Simulation summary

third transition state in the aqueous cleavage of the Si-O bond of Si(C6H5)(OH)2-OSiH3 (a cluster model of a low-k film or a silane's monolayer) by HF, 3 further explicit waters, etchant at 1 mol/L, associative path; at this point: Si-O breaks by B3LYP-D4/C-PCM => Si-O distance (bond to the leaving group) 2.313 Å, magnitude of the imaginary frequency 127 cm-1
intermediate for Si-O bond breaking in SiO2 wet etching by aqueous F⁻ (cluster model SiF3-OSi(OH)3), no further explicit waters, etchant at 1 mol/L, associative path; at this point: adduct by B3LYP-D4/C-PCM => Si-O distance (bond to the leaving group) 1.650 Å